Computed values

CdCu2O4 (I41/amd, #141), neutral V(Cd) center, 28-atom cell by HSEsol -> cell spin magnetic moment 2 Bohr magnetons, largest on-site spin moment 0.427 Bohr magnetons
F6K2Ti (P-3m1, #164) by SevenNet-0 (machine-learned potential) -> C44 4.32 GPa, Poisson's ratio (Hill) 0.349, longitudinal sound velocity vl (polycrystalline) 3.683 km s⁻¹, transverse elastic wave velocity in the polycrystal 1.773 km s⁻¹, θD from the mean sound velocity 237.4 K
Cd5Hg2SeTe6 (Imm2, #44) by r2SCAN -> cell parameter a 4.602 Å, b 32.19 Å, unit cell dimension c 6.489 Å
MnFeAl2Sn2 (P-4m2), (001) surface, 6.0 Å film by PBEsol -> net magnetic moment μ 0.49 Bohr magnetons per atom
TiSiO4 (Cmmm), neutral Si-on-Ti antisite, under -2% of biaxial strain in the (001) plane (on the ordered crystal's own axes), 24-atom cell, from the pure elements by r2SCAN (remark: doubtful: it includes the strain energy of another functional's geometry) -> E_form 1.77 eV
BaPbSe6V2 (P-6m2, #187) by r2SCAN+rVV10 -> mean density of states in a window of roughly ±0.4 eV centred on EF 0.543 states/eV per atom, spin polarisation near the Fermi level 73.90 %, largest on-site spin moment 1.557 Bohr magnetons
AlFe2Si (Fm-3m), (110) surface, 5.9 Å film by PBEsol (remark: doubtful) -> mean density of states in a window of roughly ±0.2 eV centred on EF 1.435 states/eV per atom
Si, isolated sheet by PBEsol (remark: doubtful) -> E_vac − EF 4.65 eV
GeSiTi (C2/c, #15), (001) surface, 10.7 Å film by RPBE -> calculated Eg 0.00 eV
TiNbO4 (I-4m2) by WC -> net magnetic moment μ 0.11 Bohr magnetons per atom
GaP (I-4m2, #119), Sn(Ga) center, under +2.4% of biaxial strain in the (001) plane, 25% Sn by PBE -> cell parameter a 3.985 Å, unit cell dimension c 5.685 Å, mean dopant-site bond length (CN = 4) 2.627 Å, ΔV/V (per-atom volumes) 5.424 %
RhRu2 (C2/m, #12), (001) surface, 6.1 Å film by r2SCAN -> surface energy per unit area 2.64 J m⁻²
HfSSi (P4/nmm, #129), Ti(Hf) center, under -1% of biaxial strain in the (001) plane, 1 in 8 by LAK (remark: doubtful: it includes the strain energy of another functional's geometry) -> ΔE_sub 0.54 eV
ordered Hf0.5Zr0.5Ge2SiO8 (C2/m, #12) by PBEsol -> ρ 6.168 g cm⁻³, average distance from each atom to its closest neighbor 1.871 Å, cell parameter a 8.895 Å, b 5.850 Å, unit cell dimension c 10.05 Å, β (conventional cell) 116.0 deg
CuInO2 (P3m1), (11-20) surface, 7.0 Å film by PBE -> E_vac − E_VBM 4.66 eV
t-O2Zr, (100) surface, 5.4 Å film by optB88-vdW -> electron affinity 2.68 eV [measured: O2Zr (phase not stated): electron affinity 2.4 eV]
Cu2S2Sr (I4/mmm, #139) by r2SCAN0 -> calculated Eg 2.92 eV
Cl6CsRbSn (F-43m, #216) by MACE-MPA-0 (machine-learned potential) -> transverse elastic wave velocity in the polycrystal 1.295 km s⁻¹, θD from the mean sound velocity 132.9 K
AlN3Sc2 (P-3m1, #164), (10-10) surface, 5.4 Å film by LDA (remark: doubtful: it includes the strain energy of another functional's geometry) -> surface energy per unit area 2.76 J m⁻²
Ti2SnGeO8 (Immm), (001) surface, 9.8 Å film by PBEsol -> surface energy per unit area 0.77 J m⁻²
ordered HgS0.5Se0.5 (P3m1, #156), (11-20) surface, 8.5 Å film by PW91 -> calculated direct gap Eg,dir 0.982 eV
SrTaNb2C6 (Cm) by PET-MAD-S 1.6 (machine-learned potential) -> average volume per atom 12.5 Å³/atom
HfV3 (Cmmm, #65), (100) surface, 9.2 Å film by PBEsol -> mean density of states in a window of roughly ±0.2 eV centred on EF 1.262 states/eV per atom
FeNi, (110)-oriented film, about 10 Å thick, with Mn for the outermost Fe by WC -> mean density of states in a window of roughly ±0.2 eV centred on EF 0.753 states/eV per atom, largest on-site spin moment 3.848 Bohr magnetons